Calculated properties

Calculations on Si DB with Si_2O backbonding near the HfO2/Si(001) interface (0.4 Å into the Si from interface 1, the upper (001) face of Si against HfO2, total charge 0, reaction: Si-H + NH3 → Si-NH2 + H2) with r2SCAN+rVV10 (remark: one path at one site in one model; the products have a lower arrangement; not checked against measurements) yield an energy of the final configuration relative to an isolated uncharged passivated centre and one NH3 molecule in vacuum of -0.18 eV.
Calculations on an O vacancy near the interface of amorphous HfO2 on amorphous SiO2 (0.6 Å into the amorphous HfO2 from interface 2, total charge +2, reaction: H in the O vacancy + H on a nearby anion → the vacancy + H2) with HISS + transition-state theory with a kT/h prefactor (remark: one path at one site in one model; may include a change elsewhere in the stack; the products have a lower arrangement; not checked against measurements) yield a log10 k_−1 (k_−1 in s⁻¹, reverse step, ZPE-corrected) at 125 °C of -2.2 and a log10 k_−1 (k_−1 in s⁻¹, reverse step, ZPE-corrected) at 400 °C of 4.2.
Calculations on an In atom (neighbours O at 2.02, 2.03, 2.10 and 2.10 Å; nearest metal Ga at 3.14 Å; 2.27 Å from the defect) at an O vacancy (charge +2; the missing O was bonded to 3 In and 1 Ga; nearest metals In at 2.3 Å, Ga at 2.4 Å, In at 2.5 Å, In at 3.2 Å and Ga at 3.5 Å) in In-Ga-O in the amorphous phase (In:Ga at. ratio 2:1) with LAK ΔSCF on r2SCAN geometries (remark: not checked against measurements; a learned potential made the glass; without the cell's charged background, about 0.2 eV higher per unit of positive charge) yield an E_B(In 3d) − ⟨E_B(In 3d, defect-free film)⟩ of 0.66 eV.
Calculations on an In atom (bonded to 5 O; 3.97 Å from the defect) at interstitial H (charge -1; as H on metal; nearest metals Zn at 1.7 Å, Zn at 1.8 Å, Zn at 2.8 Å, Zn at 3.1 Å and In at 3.5 Å) in In-Zn-O in the amorphous phase (In:Zn at. ratio 1:1) with HSE06 on r2SCAN geometries (remark: such values missed their lab check, which had only other elements; a learned potential made the glass; usually not the lowest form at this charge) yield a ¹¹⁵In NMR quadrupolar coupling parameter C_Q of 304 MHz.
Calculations on Co_Si in sinoite (Si2N2O) (charge state 0, total spin 5/2, approximate point group C1) with HSE06 hybrid DFT yield a sum of Co atomic spin populations of 3.18 electrons, a sum of N atomic spin populations of 1.38 electrons, a sum of O atomic spin populations of 0.32 electrons and a sum of Si atomic spin populations of 0.12 electrons.
Calculations on perovskite SrZrO3 with 1 Zr for Sr and 1 Sr vacancy in 8 formula units (lowest arrangement found, stress-free, space group Pmm2, pseudocubic axes a ≤ b ≤ c) with r2SCAN+rVV10 (remark: not checked against measurements) yield a cell parameter a of 4.031 Å, a unit-cell edge length b of 4.073 Å, a c of 4.107 Å, a formula unit volume V_fu of 67.43 Å³ and a mean octahedron–anion–octahedron bond angle of 152.4 degrees.
Calculations on the Si_Al-Hf_Al complex in AlN (aluminum nitride) (charge +1, spin 1/2, about C1 symmetry, nucleus: Hf with 5 N at 2.02 to 2.76 Å, part of the defect and with the most spin) with PBEsol on HSE06 geometries (remark: hardly checked against measurements for such a metal; sensitive to the k-mesh; rough, as it's sensitive to the k-mesh; the orbital term is left out, and may be large; the isotropic part lacks core polarization) yield an isotropic hyperfine coupling constant of ¹⁷⁷Hf of 34.4 MHz and an axial part (A∥ − A_iso)/2 of the ¹⁷⁷Hf hyperfine tensor of -7.04 MHz.
With r2SCAN+rVV10, we obtain for the removal of one surface atom as ZnCl2(g) on initially clean amorphous InGaZnO4 after adsorption of 3.4 HCl/nm² (A = 1.16 nm² per surface cell) (remark: not checked against measurements; a rebuilt layer, which a real surface needn't reach; an upper bound; one patch of a glass that a learned potential made) a ΔE_removal at the most favorable site found, with any ligands drawn from the surface of 4.11 eV.